Calculated properties

Sc5ZrN4 (C2/m) | r²SCAN | volume: 14 Å³ per atom
Bi4AgTe7 (P-3m1) | r²SCAN+D4 | volume: 33 Å³ per atom
TaZr2Si2 (P4/mbm) | r²SCAN | logarithmic mean energy of the phonons that couple in r2SCAN: 22.2 meV | product of λ and the phonons' mean square energy in r2SCAN: 123 meV²
PbZrO4 (P2/c), (111) surface | r²SCAN | surface energy: 1.1 J/m²
D019 V3Sn (P63/mmc), no spin | r²SCAN | density: 7.32 g/cm³ | cohesive energy: 4.35 eV/atom
Ni2Zr6N (C2/m) | r²SCAN | net magnetic moment: 0.0 μB per atom
Ag2WS4 (silver tetrathiotungstate) (I-42m) | HSE | calculated band gap: 2.1 eV
Al5Ge (Cmmm), native Al interstitial | r²SCAN | change of the cell's net moment with one Al atom added: 0.00 μB
AlFeCo2(1 1 0) surface (Fm-3m), slab: large | RPBE | adsorption energy of C by RPBE: 1.48 eV | adsorption energy of O by RPBE: -0.45 eV | adsorption energy of C less that of O by RPBE: 1.929 eV
GaZnPt (P42/mmc), neutral Ga vacancy | r²SCAN | change of the net moment by a vacancy: 0.00 μB
Pt4Sc3Li (P4/mmm) | r²SCAN+rVV10 | net magnetic moment: 0.0 μB per atom
AgCr(SO4)2 (C2/m) | r²SCAN+rVV10 | net magnetic moment: 0.0 μB per atom
sulvanite-type copper tantalum sulfide(3 1 0) surface | r²SCAN (remark: may be polar) | surface energy: 0.7 J/m²
V2InN (P63/mmc) | r²SCAN | largest atomic moment: 1.08 μB | magnetisation: 0.00 T | size of the spin polarisation at Fermi level: 0.00 % | lead of parallel spins over the best other order: -68 meV per magnetic atom
AlInO3 (P63/mmc), Ni interstitial | r²SCAN, against HSE06's band edges | defect's donor level, below the conduction-band bottom: 0.38 eV | defect's deepest level, from the nearer band edge: 1.53 eV
Ga2Sc6O(1 1 0) surface (Fm-3m) | r²SCAN+rVV10 | work function: 2.9 eV